When methoxo(methyl)bis(methylcyclopentadienyl)hafnium adsorbed on pristine amorphous HfO2 (supercell area of 1.19 nm²) is calculated with transition-state theory on HSE06-D3(BJ)//r2SCAN+rVV10 (remark: not checked against measurements; crowded by its periodic images; one patch of a glass that a learned potential made; the adsorbed molecule has a nearly broken bond), the Arrhenius activation energy for molecular desorption (250 °C) is 2.96 eV, the log10 of the molecular desorption rate constant in s⁻¹ at 150 °C is -14.9, the log10 of the molecular desorption rate constant in s⁻¹ at 250 °C is -8.2, the log10 of the molecular desorption rate constant in s⁻¹ at 350 °C is -3.6 and the log10 of the molecular desorption rate constant in s⁻¹ at 450 °C is -0.3.
We ran transition-state theory on HSE06-D3(BJ)//r2SCAN+rVV10 on tris(methylcyclopentadienyl)yttrium adsorbed on a-SiO2 (4.1 OH/nm²) (supercell area of 1.45 nm²) (remark: not checked against measurements; one patch of a glass that a learned potential made; the slab has a lower form) and found that its Arrhenius activation energy for molecular desorption (250 °C) is 1.30 eV, its log10 of the molecular desorption rate constant in s⁻¹ at 150 °C is 3.9, its log10 of the molecular desorption rate constant in s⁻¹ at 250 °C is 6.9, its log10 of the molecular desorption rate constant in s⁻¹ at 350 °C is 8.9 and its log10 of the molecular desorption rate constant in s⁻¹ at 450 °C is 10.3.
When MoF6 adsorbed on a full inhibitor layer of butylphosphonic acid (bound by BuPO3H2 → PC4H10O3* + ½ H2; 5.4 per nm²) on clean W(110) (supercell area of 1.48 nm²) is calculated with transition-state theory on r2SCAN+rVV10 (remark: not checked against measurements; each molecule is taken to wait as the bound ion; the adsorbed precursor is ionized, so this holds only at about one per cell; with estimated vibrations), the Arrhenius activation energy for molecular desorption (400 °C) is 1.97 eV, the log₁₀ of the Arrhenius prefactor for desorption of the intact molecule, in s⁻¹, at 400 °C is 15.3, the log10 of the molecular desorption rate constant in s⁻¹ at 250 °C is -3.7, the log10 of the molecular desorption rate constant in s⁻¹ at 400 °C is 0.6 and the log10 of the molecular desorption rate constant in s⁻¹ at 550 °C is 3.2.
We ran transition-state theory on r2SCAN+rVV10 on tris(methylcyclopentadienyl)yttrium adsorbed on a full inhibitor layer of aniline (bound by aniline → C6H6N* + ½ H2; 4.5 per nm²), less one molecule per cell, on TiN (100), bare (supercell area of 1.78 nm²) (remark: not checked against measurements; with estimated vibrations) and found that its Arrhenius activation energy for molecular desorption (250 °C) is 0.69 eV, its log₁₀ of the Arrhenius prefactor for desorption of the intact molecule, in s⁻¹, at 250 °C is 18.2, its log10 of the molecular desorption rate constant in s⁻¹ at 150 °C is 9.9, its log10 of the molecular desorption rate constant in s⁻¹ at 250 °C is 11.5 and its log10 of the molecular desorption rate constant in s⁻¹ at 350 °C is 12.6.